Simulation summary

Task: estimate the PBEsol on r2SCAN+rVV10 geometries result for a free-standing (100) film of 6 cation layers cut from monoclinic (P21/c) ZrO2 (with 2 × (O replaced by NH) on each face per 28 Å² cell) (remark: not checked against measurements).
Answer: γ$_{surf}$ (mean of both faces, relative to the crystal and free NH3 and H2O at 0 K) 2.51 J/m^2, energy with respect to the bulk monoclinic (P21/c) phase and isolated NH$_3$ and H$_2$O molecules at 0 K 722.0 meV per cation and ΔE$_{rxn}$ of the bare slab with NH$_3$, evolving H$_2$O, per O exchanged for NH (negative if exothermic) 0.786 eV

Q: What does LDA on r2SCAN+rVV10 geometries give for a free-standing (100) film of 6 cation layers cut from antipolar orthorhombic (Pbca) Hf0.5Zr0.5O2 (indexed on a 10.0 × 5.2 × 5.1 Å cell, Hf and Zr in alternate planes, with 3 H2O taken up on each face per 27 Å² cell) (remark: the same calculation in r2SCAN+rVV10 missed its lab check)?
A: The γ$_{surf}$ (mean of both faces, relative to the crystal and free H2O at 0 K) is -1.02 J/m^2 and the ΔE per adsorbed H$_2$O with respect to the clean film (negative when adsorption is favored) is -1.693 eV.

Task: estimate the LDA on r2SCAN+rVV10 geometries result for a free-standing HfO$_2$ slab (parent phase: monoclinic P21/c, orientation: ($\bar{1}$11), cation layers: 3) (adsorbate-free) (remark: not checked against measurements).
Answer: γ$_{surf}$ (mean of both faces) 1.40 J/m^2, ΔE vs. bulk monoclinic (P21/c) 633.6 meV per cation and absolute vacuum-level difference between the two surfaces 0.00 eV